Calculated properties

We ran DFT-PBEsol on Cs₂GeF₆ (cesium hexafluorogermanate) in Fm-3m and found that its formation energy is -2.82 eV per atom. When Al₅Pt₂Ti in I4/mmm is calculated with DFT-PBEsol, the formation energy is -0.70 eV per atom. We ran SevenNet-l3i5 (machine-learned potential) on InNi₂Pd in I-4m2 and found that its formation energy is -0.16 eV per atom. We ran DFT-r2SCAN on Sr2CaIrSe6 in P21/c and found that its formation energy is -1.22 eV per atom.